L11 PtCu (R-3m), (10-10) surface, 4.7 Å film by MEAM (force field) => specific surface energy 1.75 J/m²
Sn2Ge2C (Cm), (010) surface, 7.9 Å film by DFT-r2SCAN (remark: doubtful: it includes the strain energy of another functional's geometry) => specific surface energy 0.61 J/m²